Formula; Case; Theory; Remark; Result
reaction Mo(C6H6)2* → Mo(cyclo[CCHCHCHCHCH])(C6H6)* + H* on Mo(110); -; r²SCAN+rVV10//rev-vdW-DF2; this method puts whole depositions too far uphill; energy of reaction with all species adsorbed separately -3.86 eV
amorphous SiOCN with 11 at.% H (Si40O40N18C10H14 model); reaction Si-N + HF → Si-F + H-N of one molecule with one Si-N bond, at one 1.72 Å bond picked as typical, with the attacked Si bonded to 2 O and 2 N, and the leaving N to 3 Si at angles of 118° and 118° to the bond; r²SCAN+rVV10; "this method missed its lab check on reaction energies; the glass is a bond-switching model; the attacked bond doesn't fully break"; net reaction energy E_rxn (reference: molecule in vacuum and empty glass matrix, negative values favorable) 0.68 eV
the reaction N2* → 2 N* on Co/Si-terminated CoSi2(110); -; optB88-vdW//rev-vdW-DF2; not checked against measurements; energy of reaction with all species adsorbed separately -0.15 eV
*SiH2 → *SiH + *H on NiSi2(111) (Si-terminated); -; optB88-vdW//rev-vdW-DF2; not checked against measurements; energy of reaction with all species adsorbed separately -0.12 eV